Relaxed structures from a DFT study of W on Si's site at the Si core of the basal 30° Shockley partial in SiC (P63mc)

They can include metastable forms and reference structures, such as a clean host or a free molecule. Learned potentials proposed many of the starting structures, and made any amorphous part.

The defect in the dipole's cell (C448Si447W, charge +2), relaxed in r2SCAN:
896
Lattice="19.1785 -20.1684 -0.681 18.2296 20.1684 0.7312 0 0 12.3107" pbc="T T T"
C 20.706 -0.312 0.016
Si 11.869 0.265 0.048
Si 17.144 0.312 0.034
Si 20.812 -2.201 0.137
C 15.395 -0.33 0.089
C 17.272 -17.954 0.189
Si 20.84 -17.331 0.193
C 20.888 -15.442 0.248
C 20.895 -5.354 0.244
Si 19.102 -4.729 0.231
C 19.05 -2.834 0.161
C 24.426 -2.805 0.189
Si 15.49 -2.218 0.195
Si 26.193 -2.149 0.207
C 15.554 -15.429 0.287
Si 19.119 -14.805 0.259
C 19.141 -12.912 0.291
C 24.502 -12.927 0.313
Si 15.589 -12.281 0.327
Si 20.928 -12.289 0.291
C 15.593 -10.401 0.327
C 20.932 -10.398 0.303
Si 17.37 -9.769 0.303
Si 22.713 -9.765 0.323
C 17.362 -7.878 0.286
C 22.705 -7.863 0.318
Si 15.582 -7.258 0.3
Si 20.916 -7.246 0.285
C 15.562 -5.374 0.273
Si 13.781 -4.754 0.313
Si 24.465 -4.704 0.28
C 13.742 -2.862 0.277
Si 10.25 -2.317 0.338
C 13.807 -12.897 0.368
C 10.257 -10.388 0.43
C 26.287 -10.405 0.383
Si 12.037 -9.769 0.378
Si 28.07 -9.775 0.449
C 12.033 -7.89 0.358
Si 10.252 -7.282 0.419
Si 26.281 -7.222 0.392
C 10.249 -5.412 0.423
C 26.276 -5.305 0.36
C 28.065 -7.858 0.474
Si 8.479 -4.783 0.496
Si 29.895 -4.716 0.542
C 8.486 -2.906 0.535
C 31.672 -5.35 0.591
C 29.936 -2.805 0.597
Si 5 -2.221 0.649
Si 8.668 0.248 0.591
C 3.219 -2.845 0.663
Si 31.752 -2.198 0.686
C 5.074 -0.327 0.747
C 31.874 -0.295 0.837
Si 3.328 0.313 0.775
Si 35.43 0.326 0.838
C 3.426 2.203 0.871
Si 7.052 2.787 0.937
Si 30.157 0.369 0.965
C 8.848 2.115 0.989
C 30.202 2.253 1.035
Si 33.753 2.859 0.97
C 7.091 4.684 0.995
Si 5.305 5.337 0.963
Si 7.112 7.856 1.04
Si 10.699 5.294 1.122
Si 32.026 5.391 1.08
C 10.691 7.211 1.123
Si 28.477 2.987 1.161
C 28.49 4.831 1.172
Si 26.706 5.429 1.249
C 26.709 7.3 1.236
Si 12.473 7.849 1.205
Si 28.486 7.913 1.178
C 12.465 9.753 1.214
Si 24.925 10.402 1.23
C 24.928 12.281 1.225
Si 12.473 12.915 1.245
C 24.998 2.252 1.327
C 12.498 4.683 1.259
C 23.183 4.753 1.328
Si 16.077 5.349 1.329
Si 21.401 5.375 1.347
C 16.053 7.246 1.284
C 21.385 7.265 1.312
Si 17.828 7.876 1.305
Si 23.152 7.9 1.288
C 17.818 9.766 1.292
C 23.15 9.777 1.268
Si 14.249 10.386 1.26
Si 19.597 10.399 1.293
C 14.253 12.291 1.279
C 19.603 12.293 1.299
Si 17.828 12.913 1.307
Si 23.158 12.91 1.27
C 17.851 14.805 1.336
C 23.174 14.792 1.3
Si 16.083 15.435 1.335
Si 21.411 15.431 1.335
C 14.342 2.19 1.424
C 19.708 2.215 1.433
Si 12.524 2.785 1.355
Si 17.916 2.837 1.43
Si 23.216 2.868 1.38
C 17.867 4.726 1.361
C 16.129 17.336 1.392
Si 17.926 17.963 1.412
C 23.338 -0.301 1.536
Si 19.804 0.321 1.54
Si 25.057 0.354 1.457
C 18.002 19.859 1.49
C 18.06 -0.322 1.579
Si 14.451 0.299 1.602
C 19.933 -17.959 1.717
Si 18.176 -17.324 1.738
C 16.393 -2.846 1.734
C 21.727 -2.824 1.698
Si 18.147 -2.21 1.689
Si 23.492 -2.187 1.694
C 12.663 -0.351 1.696
C 18.218 -15.437 1.793
Si 16.454 -14.797 1.826
Si 21.796 -14.814 1.796
C 21.819 -12.916 1.828
Si 18.255 -12.286 1.835
Si 23.607 -12.296 1.85
C 18.26 -10.4 1.841
Si 20.039 -9.767 1.839
C 14.694 -7.879 1.848
C 20.03 -7.872 1.825
Si 18.247 -7.252 1.818
C 18.224 -5.364 1.782
C 23.579 -5.337 1.821
Si 16.439 -4.738 1.794
Si 21.776 -4.721 1.777
C 27.203 -2.722 1.817
Si 12.828 -2.233 1.809
C 16.472 -12.91 1.856
Si 12.925 -12.266 1.918
C 12.928 -10.394 1.909
C 23.609 -10.398 1.868
Si 14.703 -9.766 1.869
Si 25.392 -9.766 1.913
C 25.386 -7.851 1.919
Si 12.913 -7.262 1.885
Si 23.594 -7.236 1.861
C 12.894 -5.378 1.869
Si 11.113 -4.756 1.945
Si 27.186 -4.665 1.903
Si 9.363 -9.77 1.978
C 9.362 -7.897 1.964
Si 7.589 -7.274 2.023
Si 28.964 -7.235 2.031
C 7.597 -5.4 2.046
C 28.973 -5.321 2.046
C 11.067 -2.831 1.952
Si 5.839 -4.749 2.105
Si 7.666 -2.258 2.117
Si 29.043 -2.168 2.14
Si 32.584 -4.729 2.155
C 5.876 -2.856 2.162
C 32.63 -2.825 2.218
Si 2.351 -2.209 2.212
C 7.827 -0.367 2.195
Si 34.436 -2.203 2.26
C 2.42 -0.314 2.29
Si 0.673 0.32 2.312
Si 6.027 0.287 2.276
C 34.523 -0.305 2.359
Si 32.776 0.335 2.407
Si 27.623 0.554 2.391
C 6.126 2.174 2.443
Si 4.347 2.82 2.428
C 29.266 -0.292 2.462
C 32.848 2.223 2.496
C 4.395 4.713 2.486
Si 9.782 2.726 2.619
Si 31.103 2.877 2.578
C 9.792 4.645 2.625
C 31.127 4.756 2.619
Si 8.002 5.307 2.558
C 8.008 7.22 2.584
C 27.619 2.372 2.72
Si 29.371 5.428 2.703
C 29.377 7.299 2.708
Si 9.793 7.845 2.651
C 9.787 9.753 2.678
Si 11.569 10.386 2.744
Si 25.845 2.925 2.836
C 25.828 4.793 2.805
Si 13.396 5.327 2.8
C 13.376 7.23 2.759
C 24.044 7.283 2.825
Si 15.155 7.864 2.81
Si 20.493 7.885 2.848
Si 25.815 7.909 2.782
C 15.144 9.759 2.805
C 20.486 9.771 2.831
C 25.815 9.779 2.762
Si 16.926 10.392 2.828
Si 22.262 10.404 2.811
C 11.569 12.299 2.768
C 16.932 12.291 2.841
C 22.267 12.291 2.812
Si 15.154 12.911 2.828
Si 20.496 12.914 2.839
C 11.607 2.136 2.897
C 22.358 2.229 2.938
C 15.192 4.713 2.868
C 20.528 4.736 2.897
Si 18.744 5.361 2.892
Si 24.05 5.401 2.851
C 18.722 7.255 2.851
C 15.178 14.808 2.857
C 20.516 14.802 2.868
Si 18.751 15.434 2.885
C 18.794 17.33 2.94
C 26.051 -0.251 3.011
C 17.039 2.206 2.978
Si 15.239 2.824 2.952
Si 20.573 2.849 2.958
C 15.404 -0.334 3.134
C 20.7 -0.312 3.1
Si 17.148 0.311 3.092
Si 22.441 0.336 3.056
C 19.049 -2.834 3.242
Si 20.81 -2.201 3.217
C 17.274 -17.955 3.265
Si 20.842 -17.331 3.269
C 20.89 -15.442 3.325
Si 19.119 -14.806 3.336
C 15.562 -5.375 3.348
C 20.894 -5.355 3.323
Si 19.101 -4.729 3.31
C 13.742 -2.866 3.334
C 24.445 -2.791 3.264
Si 15.49 -2.221 3.26
Si 26.227 -2.127 3.284
Si 11.792 0.255 3.296
C 15.556 -15.431 3.363
C 13.808 -12.9 3.445
C 19.142 -12.912 3.369
C 24.5 -12.925 3.391
Si 15.588 -12.281 3.403
Si 20.928 -12.289 3.368
C 15.593 -10.401 3.401
C 20.932 -10.398 3.38
Si 17.37 -9.769 3.38
Si 22.713 -9.766 3.401
C 12.033 -7.891 3.435
C 17.362 -7.878 3.362
C 22.704 -7.864 3.395
Si 15.582 -7.258 3.378
Si 20.916 -7.246 3.363
C 26.28 -5.303 3.433
Si 13.782 -4.756 3.386
Si 24.473 -4.696 3.356
C 10.257 -10.387 3.509
C 26.287 -10.406 3.461
Si 12.036 -9.769 3.454
Si 28.07 -9.776 3.526
Si 10.252 -7.284 3.487
Si 26.282 -7.22 3.467
C 10.247 -5.415 3.493
C 28.065 -7.86 3.55
Si 8.476 -4.789 3.585
Si 29.894 -4.712 3.618
C 8.474 -2.917 3.646
Si 10.229 -2.316 3.598
C 31.672 -5.353 3.668
C 3.22 -2.844 3.735
C 29.935 -2.808 3.68
Si 5.001 -2.221 3.718
Si 31.75 -2.194 3.765
C 5.083 -0.327 3.79
Si 3.333 0.312 3.831
Si 8.594 0.262 3.841
C 31.863 -0.295 3.927
Si 35.434 0.324 3.909
C 3.429 2.202 3.946
Si 30.116 0.358 3.998
Si 7.038 2.802 4.022
Si 33.752 2.854 4.037
Si 5.302 5.342 4.042
C 8.813 2.138 4.085
C 30.209 2.242 4.112
C 7.083 4.694 4.074
Si 32.026 5.385 4.15
Si 7.112 7.856 4.117
C 10.218 -0.506 4.16
Si 28.479 2.937 4.238
Si 10.7 5.294 4.196
C 10.691 7.21 4.199
C 12.504 4.688 4.33
C 28.487 4.803 4.253
Si 26.71 5.421 4.325
C 26.71 7.296 4.314
Si 12.474 7.849 4.282
Si 28.486 7.914 4.255
C 12.465 9.752 4.292
C 23.15 9.777 4.345
Si 14.249 10.386 4.338
Si 24.926 10.403 4.307
C 24.929 12.282 4.301
Si 12.473 12.915 4.322
Si 23.159 12.91 4.346
C 25 2.262 4.401
Si 12.537 2.795 4.426
C 17.865 4.725 4.439
C 23.183 4.754 4.405
Si 16.075 5.347 4.407
Si 21.402 5.375 4.424
C 16.053 7.245 4.362
C 21.385 7.265 4.389
Si 17.828 7.875 4.383
Si 23.152 7.899 4.365
C 17.818 9.765 4.37
Si 19.597 10.398 4.371
C 14.253 12.29 4.357
C 19.603 12.292 4.377
Si 17.829 12.913 4.384
C 17.853 14.804 4.414
C 23.174 14.793 4.373
Si 16.085 15.434 4.411
Si 21.411 15.431 4.411
Si 25.107 0.374 4.514
C 14.358 2.191 4.496
C 19.705 2.215 4.512
Si 17.913 2.835 4.509
Si 23.219 2.869 4.454
C 16.133 17.333 4.47
Si 17.928 17.962 4.49
C 23.367 -0.291 4.6
Si 19.793 0.32 4.619
C 18.006 19.859 4.569
C 18.041 -0.32 4.659
Si 14.536 0.298 4.664
C 19.937 -17.96 4.795
Si 18.178 -17.325 4.812
C 16.382 -2.842 4.813
C 21.733 -2.821 4.773
Si 18.14 -2.209 4.767
Si 23.499 -2.179 4.764
C 12.848 -0.366 4.752
C 18.218 -15.438 4.87
Si 16.454 -14.798 4.901
Si 21.793 -14.811 4.875
C 16.472 -12.91 4.934
C 21.817 -12.914 4.906
Si 18.255 -12.286 4.913
Si 23.607 -12.296 4.928
C 18.259 -10.4 4.918
C 23.609 -10.398 4.947
Si 14.708 -9.773 4.946
Si 20.039 -9.768 4.916
C 14.705 -7.892 4.926
C 20.028 -7.872 4.903
Si 18.245 -7.252 4.895
Si 23.595 -7.235 4.936
C 12.927 -5.417 4.946
C 18.221 -5.364 4.86
C 23.58 -5.337 4.894
Si 16.434 -4.736 4.873
Si 21.779 -4.719 4.853
C 27.195 -2.735 4.897
Si 12.873 -2.26 4.883
Si 12.925 -12.266 4.993
C 12.929 -10.394 4.986
Si 25.393 -9.766 4.99
C 9.365 -7.89 5.042
C 25.386 -7.851 4.995
Si 12.93 -7.283 4.963
Si 11.153 -4.836 5.019
Si 27.184 -4.671 4.979
C 11.167 -3.007 5.021
Si 9.365 -9.767 5.056
Si 7.588 -7.276 5.103
Si 28.963 -7.239 5.106
C 7.59 -5.405 5.126
C 28.97 -5.329 5.12
Si 5.829 -4.755 5.183
Si 32.587 -4.733 5.227
C 5.843 -2.869 5.242
Si 7.603 -2.251 5.199
Si 29.017 -2.166 5.2
C 32.638 -2.831 5.292
Si 2.358 -2.209 5.29
Si 34.441 -2.205 5.334
C 7.615 -0.358 5.295
C 2.44 -0.314 5.367
C 34.534 -0.307 5.432
Si 0.683 0.318 5.388
Si 5.93 0.303 5.367
C 29.162 -0.269 5.495
Si 32.793 0.333 5.453
C 6.102 2.188 5.524
Si 4.337 2.832 5.508
C 32.854 2.221 5.57
Si 31.11 2.876 5.631
C 4.389 4.72 5.564
Si 8.004 5.308 5.635
Si 9.801 2.739 5.687
C 9.798 4.652 5.702
C 31.13 4.755 5.694
C 8.008 7.221 5.662
Si 9.794 7.844 5.729
C 27.595 2.364 5.792
Si 29.375 5.43 5.767
C 13.375 7.228 5.838
C 29.379 7.299 5.782
C 9.787 9.753 5.755
C 25.817 9.78 5.839
Si 11.57 10.386 5.821
C 11.569 12.297 5.846
C 10.244 -0.515 5.9
Si 25.833 2.932 5.909
C 15.19 4.713 5.949
C 25.824 4.796 5.885
Si 13.393 5.324 5.88
Si 24.049 5.404 5.928
C 18.722 7.255 5.929
C 24.043 7.284 5.902
Si 15.154 7.863 5.888
Si 20.493 7.885 5.926
Si 25.816 7.909 5.858
C 15.144 9.758 5.883
C 20.487 9.771 5.908
Si 16.926 10.392 5.906
Si 22.262 10.404 5.889
C 16.932 12.29 5.918
C 22.269 12.292 5.889
Si 15.155 12.909 5.905
Si 20.497 12.915 5.916
C 15.18 14.805 5.934
C 20.518 14.802 5.946
C 11.638 2.154 5.956
C 22.361 2.229 6.014
Si 15.235 2.823 6.032
Si 20.575 2.848 6.034
C 20.53 4.736 5.974
Si 18.745 5.361 5.97
Si 18.753 15.435 5.962
C 18.798 17.331 6.019
C 25.964 -0.284 6.074
Si 22.451 0.336 6.121
Si 27.601 0.55 6.121
C 17.036 2.206 6.06
C 15.395 -0.33 6.245
C 20.707 -0.312 6.171
Si 11.869 0.265 6.203
Si 17.143 0.312 6.19
C 17.275 -17.956 6.343
Si 20.84 -17.331 6.348
C 19.051 -2.834 6.316
C 24.43 -2.803 6.342
Si 20.813 -2.201 6.291
C 15.555 -15.432 6.441
C 20.888 -15.442 6.403
Si 19.119 -14.806 6.414
C 19.141 -12.912 6.446
Si 20.928 -12.289 6.447
C 17.361 -7.878 6.441
Si 20.916 -7.246 6.44
C 15.562 -5.375 6.429
C 20.895 -5.354 6.399
Si 19.102 -4.729 6.386
Si 24.466 -4.704 6.433
C 13.742 -2.862 6.433
Si 15.49 -2.218 6.351
Si 26.199 -2.15 6.351
C 13.807 -12.901 6.522
C 24.502 -12.928 6.469
Si 15.589 -12.282 6.482
C 15.593 -10.402 6.482
C 20.932 -10.398 6.458
C 26.287 -10.406 6.538
Si 12.037 -9.769 6.533
Si 17.37 -9.769 6.458
Si 22.713 -9.765 6.479
C 12.033 -7.891 6.514
C 22.705 -7.863 6.472
Si 15.582 -7.258 6.456
Si 26.281 -7.224 6.544
C 26.276 -5.307 6.509
Si 13.781 -4.754 6.468
Si 10.25 -2.317 6.493
C 10.257 -10.389 6.586
Si 28.07 -9.776 6.604
C 28.065 -7.859 6.628
Si 10.252 -7.282 6.574
C 10.249 -5.412 6.578
C 31.674 -5.356 6.744
Si 8.479 -4.783 6.652
Si 29.896 -4.725 6.681
C 8.486 -2.906 6.691
C 29.941 -2.822 6.73
Si 8.668 0.248 6.747
C 3.219 -2.845 6.819
Si 5 -2.221 6.804
Si 31.756 -2.206 6.826
C 5.074 -0.328 6.903
Si 3.329 0.313 6.93
C 31.888 -0.304 6.977
Si 35.439 0.325 6.978
Si 30.171 0.354 6.994
C 3.426 2.202 7.027
C 8.848 2.115 7.144
Si 7.052 2.786 7.093
Si 33.756 2.855 7.106
Si 5.305 5.337 7.119
C 30.207 2.238 7.175
C 7.091 4.684 7.15
Si 32.026 5.386 7.222
Si 7.112 7.856 7.195
Si 28.486 2.983 7.299
C 28.493 4.827 7.325
Si 10.699 5.294 7.277
C 10.691 7.21 7.278
Si 28.487 7.911 7.331
C 12.498 4.683 7.414
Si 26.708 5.427 7.401
C 16.053 7.246 7.439
C 26.71 7.298 7.391
Si 12.473 7.849 7.36
Si 23.152 7.899 7.443
C 12.465 9.752 7.369
C 17.818 9.765 7.448
C 23.15 9.776 7.423
Si 14.25 10.385 7.415
Si 19.597 10.399 7.448
Si 24.925 10.402 7.385
C 14.254 12.289 7.434
C 24.928 12.281 7.38
Si 12.474 12.911 7.398
Si 23.158 12.91 7.426
C 24.999 2.251 7.48
Si 12.524 2.785 7.51
Si 23.215 2.868 7.534
C 17.867 4.726 7.516
C 23.184 4.753 7.483
Si 16.077 5.349 7.484
Si 21.401 5.375 7.502
C 21.385 7.265 7.467
Si 17.828 7.875 7.46
C 19.603 12.292 7.454
Si 17.829 12.913 7.462
C 17.853 14.804 7.492
C 23.174 14.792 7.456
Si 16.085 15.433 7.488
Si 21.411 15.431 7.491
C 16.132 17.333 7.548
Si 25.057 0.356 7.602
C 14.341 2.19 7.58
C 19.707 2.215 7.588
Si 17.916 2.837 7.585
Si 17.929 17.962 7.567
C 18.008 19.858 7.645
C 18.059 -0.322 7.733
C 23.341 -0.301 7.69
Si 19.803 0.321 7.695
Si 18.147 -2.21 7.844
Si 23.493 -2.188 7.847
Si 14.451 0.299 7.758
C 19.933 -17.959 7.873
Si 18.176 -17.324 7.891
C 18.217 -15.438 7.948
C 18.224 -5.365 7.937
Si 16.439 -4.738 7.95
Si 21.776 -4.721 7.932
C 16.393 -2.846 7.889
C 21.728 -2.824 7.853
C 12.663 -0.351 7.851
Si 16.454 -14.799 7.979
Si 21.796 -14.815 7.952
C 16.472 -12.911 8.011
C 21.819 -12.916 7.983
Si 18.255 -12.286 7.99
Si 23.607 -12.296 8.005
C 18.26 -10.401 7.996
C 23.609 -10.398 8.024
Si 14.703 -9.767 8.024
Si 20.039 -9.767 7.994
C 14.694 -7.879 8.004
C 20.03 -7.872 7.98
Si 12.913 -7.263 8.04
Si 18.246 -7.252 7.973
Si 23.594 -7.236 8.016
C 12.894 -5.378 8.024
C 23.579 -5.337 7.975
C 27.188 -2.742 7.968
Si 12.828 -2.233 7.964
Si 12.926 -12.267 8.072
C 12.928 -10.396 8.064
Si 9.364 -9.77 8.133
Si 25.392 -9.766 8.068
C 9.362 -7.897 8.119
C 25.386 -7.852 8.074
Si 11.113 -4.756 8.1
Si 27.177 -4.682 8.055
C 11.067 -2.831 8.107
Si 7.589 -7.274 8.179
Si 28.964 -7.238 8.185
C 7.597 -5.4 8.201
C 28.972 -5.321 8.197
Si 29.015 -2.243 8.237
Si 5.839 -4.749 8.26
Si 32.583 -4.737 8.304
C 5.876 -2.856 8.318
Si 7.666 -2.258 8.272
C 32.63 -2.825 8.368
Si 2.351 -2.209 8.368
Si 34.442 -2.206 8.412
C 7.826 -0.367 8.35
C 2.42 -0.314 8.447
Si 6.027 0.287 8.431
C 29.24 -0.36 8.487
C 34.535 -0.307 8.509
Si 0.674 0.32 8.468
Si 32.806 0.342 8.506
Si 27.592 0.56 8.537
C 6.126 2.174 8.599
C 32.852 2.22 8.646
Si 4.347 2.82 8.584
C 4.395 4.713 8.642
Si 31.117 2.884 8.686
Si 8.002 5.307 8.714
C 8.008 7.22 8.739
Si 9.782 2.726 8.775
C 9.792 4.645 8.78
C 31.128 4.754 8.772
Si 9.793 7.845 8.807
C 9.787 9.753 8.833
C 27.627 2.373 8.865
Si 29.371 5.429 8.852
C 13.376 7.23 8.915
C 29.378 7.297 8.863
Si 25.816 7.909 8.936
C 25.816 9.778 8.917
Si 11.569 10.385 8.899
C 11.569 12.298 8.924
Si 25.837 2.926 8.988
C 15.192 4.713 9.024
C 25.83 4.791 8.96
Si 13.396 5.327 8.955
Si 18.744 5.361 9.048
Si 24.049 5.401 9.005
C 18.722 7.255 9.007
C 24.044 7.282 8.98
Si 15.155 7.864 8.966
Si 20.493 7.885 9.003
C 15.144 9.759 8.961
C 20.486 9.771 8.986
Si 16.926 10.392 8.984
Si 22.262 10.404 8.966
C 16.931 12.291 8.996
C 22.267 12.291 8.967
Si 15.154 12.91 8.982
Si 20.496 12.914 8.994
C 15.177 14.808 9.012
C 20.516 14.802 9.024
Si 18.751 15.434 9.04
C 11.607 2.136 9.052
C 17.039 2.206 9.134
C 22.357 2.229 9.092
Si 15.239 2.824 9.107
Si 20.572 2.849 9.113
C 20.528 4.736 9.052
C 18.794 17.33 9.097
C 26.05 -0.256 9.166
Si 17.148 0.311 9.247
Si 22.438 0.335 9.209
C 15.404 -0.334 9.289
C 20.698 -0.313 9.253
C 17.271 -17.955 9.421
Si 20.842 -17.331 9.424
C 19.049 -2.834 9.397
C 24.444 -2.792 9.42
Si 15.49 -2.222 9.415
Si 20.809 -2.201 9.371
Si 26.221 -2.135 9.438
C 15.554 -15.432 9.518
C 20.889 -15.442 9.481
Si 19.119 -14.806 9.492
C 19.141 -12.913 9.524
C 24.5 -12.924 9.546
Si 20.928 -12.289 9.524
C 20.932 -10.398 9.536
Si 17.37 -9.769 9.535
C 17.362 -7.879 9.517
Si 15.582 -7.258 9.533
Si 20.916 -7.246 9.518
C 15.563 -5.375 9.503
C 20.894 -5.355 9.478
Si 13.782 -4.756 9.541
Si 19.101 -4.729 9.465
Si 24.47 -4.699 9.512
C 13.742 -2.866 9.489
Si 11.792 0.255 9.452
C 13.807 -12.901 9.6
Si 15.589 -12.282 9.558
C 15.593 -10.402 9.557
C 26.287 -10.405 9.616
Si 12.037 -9.769 9.609
Si 22.713 -9.766 9.556
C 12.033 -7.891 9.591
C 22.704 -7.864 9.551
Si 10.252 -7.284 9.643
Si 26.281 -7.225 9.623
C 10.248 -5.415 9.648
C 26.277 -5.308 9.589
C 10.257 -10.387 9.663
Si 28.07 -9.776 9.682
C 28.066 -7.858 9.706
Si 8.476 -4.789 9.74
C 31.669 -5.348 9.823
Si 29.887 -4.724 9.772
C 8.474 -2.916 9.801
C 29.917 -2.793 9.828
Si 10.229 -2.315 9.754
C 3.22 -2.844 9.89
Si 5.001 -2.221 9.873
Si 31.749 -2.24 9.91
C 5.083 -0.327 9.946
Si 3.332 0.312 9.987
Si 8.595 0.262 9.996
C 31.9 -0.299 10.065
W 30.033 0.308 10.147
Si 35.434 0.327 10.064
C 3.429 2.202 10.102
C 8.813 2.138 10.241
Si 7.038 2.802 10.177
Si 33.753 2.857 10.192
C 7.083 4.695 10.23
Si 5.302 5.342 10.197
C 10.218 -0.506 10.316
C 30.216 2.286 10.273
Si 32.027 5.386 10.305
Si 7.112 7.856 10.273
Si 28.444 2.957 10.402
C 28.488 4.811 10.41
Si 10.701 5.295 10.351
C 10.691 7.211 10.354
Si 12.474 7.849 10.438
Si 28.487 7.915 10.41
C 12.465 9.753 10.447
C 12.504 4.688 10.485
Si 26.704 5.426 10.482
C 16.053 7.245 10.517
C 21.385 7.265 10.545
C 26.71 7.297 10.469
Si 17.828 7.875 10.538
Si 23.152 7.9 10.52
C 17.818 9.765 10.525
C 23.15 9.777 10.5
Si 14.249 10.386 10.493
Si 19.597 10.399 10.526
Si 24.926 10.403 10.462
C 14.252 12.292 10.512
C 19.603 12.293 10.533
C 24.929 12.282 10.456
Si 12.472 12.913 10.477
Si 17.829 12.913 10.54
Si 23.159 12.91 10.501
C 23.174 14.793 10.529
C 25 2.261 10.554
Si 12.537 2.795 10.582
Si 23.217 2.869 10.609
C 17.865 4.725 10.594
C 23.183 4.754 10.56
Si 16.075 5.347 10.562
Si 21.401 5.375 10.579
C 17.851 14.805 10.57
Si 16.084 15.435 10.567
Si 21.411 15.431 10.566
C 16.13 17.335 10.626
Si 17.928 17.963 10.646
C 23.358 -0.292 10.75
Si 25.095 0.371 10.668
C 14.358 2.191 10.652
C 19.705 2.215 10.667
Si 17.913 2.835 10.664
C 18.003 19.859 10.726
C 18.041 -0.32 10.814
Si 14.537 0.298 10.82
Si 19.793 0.32 10.774
C 21.731 -2.822 10.928
Si 18.14 -2.209 10.922
Si 23.496 -2.179 10.921
C 12.848 -0.366 10.908
C 19.935 -17.96 10.95
Si 18.176 -17.325 10.97
C 18.217 -15.438 11.026
Si 21.793 -14.81 11.03
C 18.221 -5.364 11.015
Si 16.434 -4.736 11.028
Si 21.778 -4.72 11.009
C 16.382 -2.842 10.968
Si 12.873 -2.26 11.038
Si 16.453 -14.798 11.059
C 16.471 -12.91 11.089
C 21.817 -12.914 11.061
Si 12.926 -12.265 11.15
Si 18.255 -12.286 11.068
Si 23.607 -12.296 11.084
C 12.929 -10.394 11.142
C 18.259 -10.4 11.074
C 23.609 -10.398 11.102
Si 14.708 -9.772 11.102
Si 20.039 -9.768 11.072
Si 25.392 -9.766 11.146
C 14.705 -7.892 11.081
C 20.029 -7.872 11.058
Si 12.93 -7.283 11.118
Si 18.245 -7.252 11.051
Si 23.594 -7.236 11.092
C 12.928 -5.417 11.101
C 23.58 -5.338 11.05
Si 27.175 -4.68 11.138
C 27.18 -2.743 11.055
Si 9.365 -9.766 11.211
C 9.365 -7.889 11.198
C 25.386 -7.851 11.152
Si 11.153 -4.836 11.174
C 11.167 -3.007 11.176
Si 7.588 -7.275 11.258
Si 28.963 -7.238 11.264
C 7.59 -5.404 11.281
C 28.969 -5.322 11.28
Si 5.829 -4.755 11.338
Si 32.584 -4.734 11.387
C 5.843 -2.869 11.397
C 32.629 -2.822 11.448
Si 7.603 -2.251 11.354
Si 2.358 -2.209 11.446
Si 28.988 -2.22 11.382
Si 34.438 -2.203 11.49
C 7.615 -0.358 11.45
C 2.438 -0.313 11.522
Si 0.681 0.319 11.545
Si 5.93 0.303 11.522
C 34.524 -0.303 11.587
Si 32.796 0.357 11.662
C 6.102 2.188 11.679
C 32.849 2.231 11.73
Si 4.337 2.832 11.664
C 4.389 4.721 11.72
C 29.101 -0.307 11.755
Si 9.801 2.739 11.842
Si 31.117 2.901 11.835
Si 8.004 5.308 11.791
C 8.008 7.221 11.817
C 9.798 4.652 11.857
C 31.129 4.767 11.855
Si 29.371 5.436 11.932
C 29.378 7.302 11.938
Si 9.794 7.844 11.885
C 9.787 9.754 11.911
C 27.59 2.372 11.951
C 25.822 4.8 12.04
Si 13.393 5.324 12.036
C 13.375 7.228 11.994
Si 15.154 7.863 12.044
Si 25.815 7.91 12.014
C 15.144 9.759 12.038
C 25.816 9.781 11.994
Si 11.569 10.386 11.977
Si 22.262 10.404 12.044
C 11.568 12.3 12.002
C 22.268 12.292 12.045
C 10.244 -0.515 12.055
C 11.638 2.154 12.112
Si 25.823 2.938 12.067
C 15.19 4.713 12.105
C 20.529 4.736 12.13
Si 18.745 5.361 12.125
Si 24.045 5.405 12.084
C 18.722 7.255 12.084
C 24.043 7.285 12.057
Si 20.493 7.886 12.081
C 20.487 9.771 12.064
Si 16.926 10.392 12.061
C 16.931 12.291 12.073
Si 15.154 12.91 12.061
Si 20.496 12.915 12.072
C 15.177 14.809 12.09
C 20.518 14.803 12.101
Si 18.752 15.435 12.118
C 25.932 -0.292 12.215
C 17.036 2.206 12.216
C 22.361 2.229 12.169
Si 15.235 2.823 12.188
Si 20.575 2.848 12.19
C 18.797 17.331 12.174
Si 22.449 0.336 12.277
Si 27.532 0.57 12.36
